Computed values

isolated system of one neutral argon atom and one neutral manganese atom, lowest electronic state found, relative to the separate atoms by scalar-relativistic r2SCAN (remark: not checked against measurements) => interaction energy ΔE$_{int}$ at 0.5 Å 891.8 eV, interaction energy ΔE$_{int}$ at 0.6 Å 521.3 eV, interaction energy ΔE$_{int}$ at 0.7 Å 299.1 eV, interaction energy ΔE$_{int}$ at 0.8 Å 174.1 eV, interaction energy ΔE$_{int}$ at 0.9 Å 109.1 eV, interaction energy ΔE$_{int}$ at 1 Å 73.03 eV
isolated system of one neutral potassium atom and one neutral mercury atom, lowest electronic state found, relative to the separate atoms by scalar-relativistic MP2 (remark: not checked against measurements) => interaction energy ΔE$_{int}$ at 1 Å 169.4 eV, interaction energy ΔE$_{int}$ at 1.1 Å 112.4 eV, interaction energy ΔE$_{int}$ at 1.2 Å 76.04 eV, interaction energy ΔE$_{int}$ at 1.3 Å 52.17 eV, interaction energy ΔE$_{int}$ at 1.4 Å 36.29 eV, interaction energy ΔE$_{int}$ at 1.5 Å 25.63 eV
an isolated pair of neutral Be atoms, lowest electronic state found, relative to the separate atoms by scalar-relativistic CCSD(T) (remark: not checked against measurements) => interaction energy ΔE$_{int}$ at 1.2 Å 6.971 eV, interaction energy ΔE$_{int}$ at 1.3 Å 5.203 eV, interaction energy ΔE$_{int}$ at 1.4 Å 3.970 eV, interaction energy ΔE$_{int}$ at 1.5 Å 2.897 eV, interaction energy ΔE$_{int}$ at 1.6 Å 2.104 eV, interaction energy ΔE$_{int}$ at 1.8 Å 0.936 eV
isolated system of one neutral fluorine atom and one neutral tungsten atom, lowest electronic state found, relative to the separate atoms by scalar-relativistic r2SCAN (remark: not checked against measurements; lacks spin-orbit coupling, which matters here) => interaction energy ΔE$_{int}$ at 0.8 Å 164.1 eV, interaction energy ΔE$_{int}$ at 0.9 Å 95.46 eV, interaction energy ΔE$_{int}$ at 1 Å 55.40 eV, interaction energy ΔE$_{int}$ at 1.1 Å 31.25 eV, interaction energy ΔE$_{int}$ at 1.2 Å 16.37 eV, interaction energy ΔE$_{int}$ at 1.3 Å 7.261 eV
isolated system of one neutral silicon atom and one neutral potassium atom, lowest electronic state found, relative to the separate atoms by scalar-relativistic r2SCAN (remark: not checked against measurements) => interaction energy ΔE$_{int}$ at 0.45 Å 884.2 eV, interaction energy ΔE$_{int}$ at 0.5 Å 657.3 eV, interaction energy ΔE$_{int}$ at 0.6 Å 391.9 eV, interaction energy ΔE$_{int}$ at 0.7 Å 254.4 eV, interaction energy ΔE$_{int}$ at 0.8 Å 175.0 eV, interaction energy ΔE$_{int}$ at 0.9 Å 121.6 eV
isolated system of one neutral argon atom and one neutral cesium atom, lowest electronic state found, relative to the separate atoms by scalar-relativistic LDA (remark: not checked against measurements) => interaction energy ΔE$_{int}$ at 3.25 Å 0.010 eV, interaction energy ΔE$_{int}$ at 3.5 Å -0.025 eV, interaction energy ΔE$_{int}$ at 3.75 Å -0.035 eV
an isolated pair of neutral Si and Ta atoms, lowest electronic state found, relative to the separate atoms by scalar-relativistic CCSD(T) (remark: not checked against measurements; lacks spin-orbit coupling, which matters here) => interaction energy ΔE$_{int}$ at 0.9 Å 186.4 eV, interaction energy ΔE$_{int}$ at 1 Å 118.9 eV, interaction energy ΔE$_{int}$ at 1.1 Å 75.28 eV, interaction energy ΔE$_{int}$ at 1.2 Å 47.93 eV, interaction energy ΔE$_{int}$ at 1.3 Å 30.78 eV, interaction energy ΔE$_{int}$ at 1.5 Å 12.02 eV
isolated W⁰–W⁰ atom pair, lowest electronic state found, relative to the separate atoms by scalar-relativistic Hartree-Fock (remark: not checked against measurements; lacks spin-orbit coupling, which matters here) => interaction energy ΔE$_{int}$ at 1.8 Å 5.563 eV, interaction energy ΔE$_{int}$ at 2 Å 2.446 eV
isolated system of one neutral fluorine atom and one neutral hafnium atom, lowest electronic state found, relative to the separate atoms by scalar-relativistic LDA (remark: not checked against measurements) => interaction energy ΔE$_{int}$ at 0.5 Å 934.7 eV, interaction energy ΔE$_{int}$ at 0.6 Å 505.8 eV, interaction energy ΔE$_{int}$ at 0.7 Å 278.9 eV
an isolated pair of neutral Rb and Zr atoms, lowest electronic state found, relative to the separate atoms by scalar-relativistic LDA (remark: not checked against measurements) => interaction energy ΔE$_{int}$ at 1.3 Å 60.47 eV, interaction energy ΔE$_{int}$ at 1.4 Å 40.97 eV, interaction energy ΔE$_{int}$ at 1.5 Å 27.85 eV, interaction energy ΔE$_{int}$ at 1.6 Å 18.78 eV, interaction energy ΔE$_{int}$ at 1.8 Å 8.109 eV, interaction energy ΔE$_{int}$ at 2 Å 3.145 eV
isolated system of one neutral sulfur atom and one neutral argon atom, lowest electronic state found, relative to the separate atoms by scalar-relativistic PBE0 (remark: not checked against measurements) => interaction energy ΔE$_{int}$ at 0.15 Å 10223.1 eV, interaction energy ΔE$_{int}$ at 0.2 Å 5873.1 eV, interaction energy ΔE$_{int}$ at 0.25 Å 3715.3 eV, interaction energy ΔE$_{int}$ at 0.3 Å 2556.7 eV, interaction energy ΔE$_{int}$ at 0.35 Å 1817.6 eV, interaction energy ΔE$_{int}$ at 0.4 Å 1288.5 eV
isolated system of one neutral cobalt atom and one neutral yttrium atom, lowest electronic state found, relative to the separate atoms by scalar-relativistic ωB97M-V (remark: not checked against measurements) => interaction energy ΔE$_{int}$ at 0.6 Å 951.7 eV, interaction energy ΔE$_{int}$ at 0.7 Å 532.0 eV, interaction energy ΔE$_{int}$ at 0.8 Å 294.1 eV, interaction energy ΔE$_{int}$ at 0.9 Å 167.9 eV, interaction energy ΔE$_{int}$ at 1 Å 98.47 eV, interaction energy ΔE$_{int}$ at 1.1 Å 58.27 eV
isolated system of one neutral hydrogen atom and one neutral lead atom, lowest electronic state found, relative to the separate atoms by scalar-relativistic LDA (remark: not checked against measurements; lacks spin-orbit coupling, which matters here) => interaction energy ΔE$_{int}$ at 1 Å 10.51 eV, interaction energy ΔE$_{int}$ at 1.1 Å 5.549 eV, interaction energy ΔE$_{int}$ at 1.2 Å 2.301 eV, interaction energy ΔE$_{int}$ at 1.3 Å 0.180 eV, interaction energy ΔE$_{int}$ at 1.4 Å -1.186 eV, interaction energy ΔE$_{int}$ at 1.5 Å -2.042 eV
isolated system of one neutral hafnium atom and one neutral platinum atom, lowest electronic state found, relative to the separate atoms by scalar-relativistic r2SCAN (remark: not checked against measurements) => interaction energy ΔE$_{int}$ at 0.45 Å 7426.2 eV, interaction energy ΔE$_{int}$ at 0.5 Å 5222.8 eV, interaction energy ΔE$_{int}$ at 0.6 Å 2637.6 eV, interaction energy ΔE$_{int}$ at 0.7 Å 1432.0 eV, interaction energy ΔE$_{int}$ at 0.8 Å 811.9 eV, interaction energy ΔE$_{int}$ at 0.9 Å 472.6 eV
isolated system of one neutral beryllium atom and one neutral copper atom, lowest electronic state found, relative to the separate atoms by scalar-relativistic PBE0 (remark: not checked against measurements) => interaction energy ΔE$_{int}$ at 0.8 Å 48.09 eV, interaction energy ΔE$_{int}$ at 0.9 Å 29.15 eV, interaction energy ΔE$_{int}$ at 1 Å 18.16 eV, interaction energy ΔE$_{int}$ at 1.1 Å 11.46 eV, interaction energy ΔE$_{int}$ at 1.2 Å 7.124 eV, interaction energy ΔE$_{int}$ at 1.3 Å 4.197 eV
an isolated pair of neutral F and Cd atoms, lowest electronic state found, relative to the separate atoms by scalar-relativistic MP2 (remark: not checked against measurements) => interaction energy ΔE$_{int}$ at 0.2 Å 8076.3 eV, interaction energy ΔE$_{int}$ at 0.25 Å 4978.4 eV, interaction energy ΔE$_{int}$ at 0.3 Å 3253.6 eV, interaction energy ΔE$_{int}$ at 0.35 Å 2246.1 eV, interaction energy ΔE$_{int}$ at 0.4 Å 1616.6 eV, interaction energy ΔE$_{int}$ at 0.45 Å 1182.0 eV
isolated system of one neutral argon atom and one neutral barium atom, lowest electronic state found, relative to the separate atoms by scalar-relativistic ωB97M-V (remark: not checked against measurements) => interaction energy ΔE$_{int}$ at 2 Å 6.904 eV, interaction energy ΔE$_{int}$ at 2.2 Å 3.559 eV, interaction energy ΔE$_{int}$ at 2.4 Å 1.821 eV, interaction energy ΔE$_{int}$ at 2.6 Å 0.946 eV, interaction energy ΔE$_{int}$ at 2.8 Å 0.517 eV, interaction energy ΔE$_{int}$ at 3 Å 0.308 eV
isolated system of one neutral lead atom and one neutral bismuth atom, lowest electronic state found, relative to the separate atoms by scalar-relativistic LDA (remark: not checked against measurements) => interaction energy ΔE$_{int}$ at 1 Å 448.3 eV, interaction energy ΔE$_{int}$ at 1.1 Å 285.6 eV
isolated system of one neutral rubidium atom and one neutral palladium atom, lowest electronic state found, relative to the separate atoms by scalar-relativistic Hartree-Fock (remark: not checked against measurements) => interaction energy ΔE$_{int}$ at 2.2 Å 1.141 eV, interaction energy ΔE$_{int}$ at 2.4 Å 0.471 eV
isolated system of one neutral iron atom and one neutral lutetium atom, lowest electronic state found, relative to the separate atoms by scalar-relativistic ωB97M-V (remark: not checked against measurements) => interaction energy ΔE$_{int}$ at 1.3 Å 24.18 eV, interaction energy ΔE$_{int}$ at 1.4 Å 14.02 eV, interaction energy ΔE$_{int}$ at 1.5 Å 8.186 eV, interaction energy ΔE$_{int}$ at 1.6 Å 4.790 eV, interaction energy ΔE$_{int}$ at 1.8 Å 1.382 eV, interaction energy ΔE$_{int}$ at 2 Å 0.258 eV
isolated system of one neutral sulfur atom and one neutral zirconium atom, lowest electronic state found, relative to the separate atoms by scalar-relativistic LDA (remark: not checked against measurements) => interaction energy ΔE$_{int}$ at 0.2 Å 11582.8 eV, interaction energy ΔE$_{int}$ at 0.25 Å 7085.0 eV, interaction energy ΔE$_{int}$ at 0.3 Å 4627.7 eV, interaction energy ΔE$_{int}$ at 0.35 Å 3204.4 eV, interaction energy ΔE$_{int}$ at 0.4 Å 2309.0 eV, interaction energy ΔE$_{int}$ at 0.45 Å 1658.5 eV
isolated system of one neutral nitrogen atom and one neutral cadmium atom, lowest electronic state found, relative to the separate atoms by scalar-relativistic LDA (remark: not checked against measurements) => interaction energy ΔE$_{int}$ at 0.15 Å 10988.7 eV, interaction energy ΔE$_{int}$ at 0.2 Å 6418.3 eV, interaction energy ΔE$_{int}$ at 0.25 Å 3997.4 eV, interaction energy ΔE$_{int}$ at 0.3 Å 2610.5 eV, interaction energy ΔE$_{int}$ at 0.35 Å 1787.3 eV, interaction energy ΔE$_{int}$ at 0.4 Å 1276.7 eV
isolated system of one neutral niobium atom and one neutral ruthenium atom, lowest electronic state found, relative to the separate atoms by scalar-relativistic MP2 (remark: not checked against measurements) => interaction energy ΔE$_{int}$ at 0.45 Å 3618.2 eV, interaction energy ΔE$_{int}$ at 0.5 Å 2612.1 eV, interaction energy ΔE$_{int}$ at 0.6 Å 1475.3 eV, interaction energy ΔE$_{int}$ at 0.7 Å 878.1 eV, interaction energy ΔE$_{int}$ at 0.8 Å 519.5 eV, interaction energy ΔE$_{int}$ at 0.9 Å 302.0 eV
an isolated pair of neutral V and Ir atoms, lowest electronic state found, relative to the separate atoms by scalar-relativistic LDA (remark: not checked against measurements) => interaction energy ΔE$_{int}$ at 0.7 Å 683.2 eV, interaction energy ΔE$_{int}$ at 0.8 Å 384.5 eV, interaction energy ΔE$_{int}$ at 0.9 Å 221.3 eV
isolated system of one neutral sodium atom and one neutral indium atom, lowest electronic state found, relative to the separate atoms by scalar-relativistic CCSD(T) (remark: not checked against measurements) => interaction energy ΔE$_{int}$ at 0.5 Å 1051.3 eV, interaction energy ΔE$_{int}$ at 0.6 Å 597.1 eV, interaction energy ΔE$_{int}$ at 0.7 Å 362.8 eV, interaction energy ΔE$_{int}$ at 0.8 Å 233.0 eV, interaction energy ΔE$_{int}$ at 0.9 Å 152.6 eV, interaction energy ΔE$_{int}$ at 1 Å 97.13 eV
isolated Li⁰–Li⁰ atom pair, lowest electronic state found, relative to the separate atoms by scalar-relativistic LDA (remark: not checked against measurements) => interaction energy ΔE$_{int}$ at 0.25 Å 201.3 eV, interaction energy ΔE$_{int}$ at 0.3 Å 145.9 eV, interaction energy ΔE$_{int}$ at 0.35 Å 108.2 eV, interaction energy ΔE$_{int}$ at 0.4 Å 81.30 eV, interaction energy ΔE$_{int}$ at 0.45 Å 61.72 eV, interaction energy ΔE$_{int}$ at 0.5 Å 47.27 eV
isolated system of one neutral magnesium atom and one neutral zinc atom, lowest electronic state found, relative to the separate atoms by scalar-relativistic MP2 (remark: not checked against measurements) => interaction energy ΔE$_{int}$ at 1.1 Å 38.59 eV, interaction energy ΔE$_{int}$ at 1.2 Å 26.31 eV, interaction energy ΔE$_{int}$ at 1.3 Å 18.60 eV, interaction energy ΔE$_{int}$ at 1.4 Å 13.52 eV, interaction energy ΔE$_{int}$ at 1.5 Å 10.02 eV, interaction energy ΔE$_{int}$ at 1.6 Å 7.556 eV
isolated system of one neutral beryllium atom and one neutral tantalum atom, lowest electronic state found, relative to the separate atoms by scalar-relativistic Hartree-Fock (remark: not checked against measurements; lacks spin-orbit coupling, which matters here) => interaction energy ΔE$_{int}$ at 0.7 Å 160.9 eV, interaction energy ΔE$_{int}$ at 0.8 Å 99.09 eV, interaction energy ΔE$_{int}$ at 0.9 Å 61.68 eV, interaction energy ΔE$_{int}$ at 1 Å 39.00 eV, interaction energy ΔE$_{int}$ at 1.1 Å 25.37 eV, interaction energy ΔE$_{int}$ at 1.2 Å 17.20 eV
isolated system of one neutral magnesium atom and one neutral barium atom, lowest electronic state found, relative to the separate atoms by scalar-relativistic MP2 (remark: not checked against measurements; less sure, as one determinant describes the pair poorly) => interaction energy ΔE$_{int}$ at 0.45 Å 1675.8 eV, interaction energy ΔE$_{int}$ at 3.25 Å 0.755 eV, interaction energy ΔE$_{int}$ at 3.5 Å 0.512 eV
isolated system of one neutral aluminum atom and one neutral xenon atom, lowest electronic state found, relative to the separate atoms by scalar-relativistic CCSD(T) (remark: not checked against measurements) => interaction energy ΔE$_{int}$ at 0.4 Å 2443.6 eV, interaction energy ΔE$_{int}$ at 0.45 Å 1774.8 eV, interaction energy ΔE$_{int}$ at 0.8 Å 305.2 eV, interaction energy ΔE$_{int}$ at 0.9 Å 198.0 eV, interaction energy ΔE$_{int}$ at 1 Å 134.3 eV, interaction energy ΔE$_{int}$ at 1.1 Å 94.54 eV
isolated system of one neutral fluorine atom and one neutral silicon atom, lowest electronic state found, relative to the separate atoms by scalar-relativistic LDA (remark: not checked against measurements) => interaction energy ΔE$_{int}$ at 0.8 Å 71.35 eV, interaction energy ΔE$_{int}$ at 0.9 Å 36.52 eV, interaction energy ΔE$_{int}$ at 1 Å 16.47 eV, interaction energy ΔE$_{int}$ at 1.1 Å 5.136 eV, interaction energy ΔE$_{int}$ at 1.2 Å -1.166 eV, interaction energy ΔE$_{int}$ at 1.3 Å -4.562 eV
an isolated pair of neutral Xe and Lu atoms, lowest electronic state found, relative to the separate atoms by scalar-relativistic PBE0 (remark: not checked against measurements) => interaction energy ΔE$_{int}$ at 0.4 Å 8298.9 eV, interaction energy ΔE$_{int}$ at 0.45 Å 5707.9 eV, interaction energy ΔE$_{int}$ at 0.5 Å 4056.0 eV, interaction energy ΔE$_{int}$ at 0.6 Å 2202.8 eV, interaction energy ΔE$_{int}$ at 0.7 Å 1256.5 eV, interaction energy ΔE$_{int}$ at 0.8 Å 744.2 eV